Simulation summary

SevenNet-0 (machine-learned potential) predicts that Cu2Y2Ge in Cmmm has a VRH shear modulus G of 19.21 GPa, a VRH Young's modulus of 52.72 GPa, a VRH Poisson's ratio of 0.372, a polycrystalline P-wave velocity of 3.827 km/s, a polycrystalline shear wave velocity of 1.727 km/s and a ΘD (elastic) of 215.5 K.
PET-MAD-S 1.6 (machine-learned potential) predicts that Cd3Au4Sc2 in P-3m1 has a VRH shear modulus G of 16.09 GPa, a VRH Young's modulus of 45.37 GPa, a C11 of 136.1 GPa, a C12 of 72.64 GPa, a C13 of 55.01 GPa and a C33 of 121.9 GPa.
MACE-MPA-0 (machine-learned potential) predicts that Co4EuAs3 in P4/mmm has a VRH shear modulus G of 42.44 GPa, a VRH Young's modulus of 111.2 GPa, a C11 of 177.5 GPa, a C12 of 70.65 GPa, a C13 of 73.19 GPa and a C33 of 112.9 GPa.
r2SCAN gives SnCaCl6 in R-3 a VRH shear modulus G of 13.74 GPa, a VRH Young's modulus of 34.31 GPa, a C11 of 37.73 GPa, a C12 of 8.80 GPa and a C13 of 17.45 GPa.
MACE-MPA-0 (machine-learned potential) predicts that CoMoSi4 in R-3m has a VRH shear modulus G of 62.26 GPa, a VRH Young's modulus of 162.8 GPa, a C11 of 198.3 GPa, a C12 of 125.6 GPa, a C13 of 89.22 GPa and a C33 of 266.3 GPa.
PET-OMat-S+D3(BJ) (machine-learned potential) predicts that SnLa2N2Se2 in I4/mmm has a VRH shear modulus G of 54.01 GPa, a VRH Young's modulus of 135.9 GPa, a C11 of 189.2 GPa, a C12 of 100.8 GPa, a C13 of 40.19 GPa and a C33 of 135.0 GPa.
PET-OMat-S (machine-learned potential) predicts that YLa2O2 in I4/mmm has a VRH shear modulus G of 21.94 GPa, a VRH Young's modulus of 53.55 GPa, a C11 of 80.28 GPa, a C12 of 20.04 GPa, a C13 of 16.35 GPa and a C33 of 39.15 GPa.
ADP (force field) predicts that TaCu5 in P4/mmm has a VRH shear modulus G of 85.89 GPa, a VRH Young's modulus of 223.6 GPa, a C11 of 222.6 GPa, a C12 of 105.8 GPa, a C13 of 198.9 GPa and a C33 of 498.0 GPa.
PET-OMat-S (machine-learned potential) predicts that Pt2Rh3Fe2 in C2/m (remark: not the ground state) has a VRH shear modulus G of 90.59 GPa, a VRH Young's modulus of 216.1 GPa, a VRH Poisson's ratio of 0.193, a polycrystalline P-wave velocity of 4.175 km/s, a polycrystalline shear wave velocity of 2.576 km/s and a ΘD (elastic) of 350.3 K.
MEAM (force field) gives NiCu9 in Cm a VRH shear modulus G of 54.04 GPa, a VRH Young's modulus of 144.3 GPa, a VRH Poisson's ratio of 0.335, a polycrystalline P-wave velocity of 4.938 km/s, a polycrystalline shear wave velocity of 2.459 km/s and a ΘD (elastic) of 361.7 K.
MACE-MPA-0 (machine-learned potential) predicts that GaCr3Mn2S8 in R-3m (remark: not the ground state) has a VRH shear modulus G of 24.76 GPa, a VRH Young's modulus of 66.97 GPa, a C11 of 119.6 GPa, a C12 of 59.86 GPa, a C13 of 50.33 GPa and a C33 of 121.5 GPa.
PBEsol gives Sn4CGe3 in P3m1 a VRH shear modulus G of 27.34 GPa, a VRH Young's modulus of 71.02 GPa, a C11 of 89.72 GPa, a C12 of 40.43 GPa, a C13 of 36.24 GPa and a C33 of 130.4 GPa.
PET-OMat-S (machine-learned potential) predicts that BiIn2Ni2Au2Sb in Pm has a VRH shear modulus G of 21.87 GPa, a VRH Young's modulus of 60.35 GPa, a VRH Poisson's ratio of 0.380, a polycrystalline P-wave velocity of 3.275 km/s, a polycrystalline shear wave velocity of 1.442 km/s and a ΘD (elastic) of 175.3 K.
PET-OMat-S (machine-learned potential) gives NbTa2AsO10 in Cm a VRH shear modulus G of 67.33 GPa, a VRH Young's modulus of 173.0 GPa, a VRH Poisson's ratio of 0.285, a polycrystalline P-wave velocity of 6.016 km/s, a polycrystalline shear wave velocity of 3.299 km/s and a ΘD (elastic) of 463.1 K.
SevenNet-l3i5+D3(BJ) (machine-learned potential) gives C6HI2N3O6 in C2 a VRH shear modulus G of 4.97 GPa, a VRH Young's modulus of 13.30 GPa and a VRH Poisson's ratio of 0.340.
MACE-MPA-0 (machine-learned potential) predicts that Ga3B2SbN3As3 in P31m has a VRH shear modulus G of 30.62 GPa, a VRH Young's modulus of 80.37 GPa, a C11 of 125.7 GPa, a C12 of 54.77 GPa, a C13 of 42.23 GPa and a C33 of 115.3 GPa.